Simulation summary

MoAl in Fd-3m, (001) surface, 9.3 Å film
functional: HSE06 hybrid DFT
remark: doubtful: it includes the strain energy of another functional's geometry
surface energy σ: 2.48 J/m^2

Rh₂PtCuAl₈ in C222, No. 21, neutral antisite aluminum on the copper sublattice (AlCu), 48-atom supercell
functional: DFT (PBEsol)
density of states within about 0.4 eV of the Fermi energy: 0.424 states/eV per atom

K2NiF4-type dicalcium silicate, (100) facet, t_film = 3.6 Å
functional: rigid-ion Morse (force field)
surface energy σ: 1.34 J/m^2

Nb2PtSi2 in C2/m, neutral Si vacancy (next to 7 Nb, 1 Pt and 1 Si), 30-atom cell, from the pure elements
functional: r²SCAN+rVV10
formation energy E_f: 2.14 eV

Ti2Mn3Si in P63/mmc, (10-10) surface, 8.2 Å film
functional: r2SCAN meta-GGA
remark: doubtful
work function Φ: 4.47 eV

PdZrMoSe₆ in Cm, No. 8
functional: HSE06+D3(BJ)
calculated energy band gap: 0.00 eV

WRu₂Ni in P4/mmm, No. 123, neutral nickel vacancy (VNi), 32-atom cell, μi = μi(pure element)
functional: SevenNet-0 (machine-learned potential)
formation energy E_f: 2.23 eV

HfTa₂MoC₄ in I-4m2, No. 119, neutral hafnium vacancy (VHf), 32-atom supercell
functional: HSE12s
density of states within about 0.4 eV of the Fermi energy: 0.195 states/eV per atom